Simulation summary

crystal, symmetry, method, result
C4H14F6N8S2Si, "P-1, #2", r²SCAN+rVV10, density of states effective mass for electrons 5.4 m_e; electron effective density of states (Nc) at room temperature 3.2e+20 cm⁻³; CB1–CB2 separation 0.11 eV; effective mass of holes 25 m_e; valence band DOS mass 16 m_e; Nv at room temperature 1.7e+21 cm⁻³
V2Ru2Ge, R-3m, r²SCAN, magnitude of the Ru quadrupole coupling constant 34.1 MHz; highest Ru NQR frequency 10.2 MHz; EFG Vzz (Ge) 2.11 ×10²¹ V/m²; Ge quadrupolar asymmetry parameter ηQ 0.00; magnitude of the Ge quadrupole coupling constant 9.99 MHz; highest Ge NQR frequency 1.67 MHz